DFT results

## bare Cu(111) surface, surface Cu atom (bonded to 9 Cu, and to Si of the adsorbate; level with the adsorbate-free surface's top heavy atom; Cu-Cu 2.48 to 2.55 Å, Cu-adsorbate Si 2.73 Å) beside the adsorbed product of the step SiH2Cl2 → SiH2Cl* + Cl*, surface coverage 1.14 nm⁻²
RPBE ΔSCF on r²SCAN+rVV10 geometries results
remark: its lab check passed, but had no case like this; the product may have lower forms
Cu 2p3/2 BE (vs. E_F, one-point calibration to experiment): 932.62 eV
Cu 2p3/2 relative binding energy (substrate line set to zero): -0.19 eV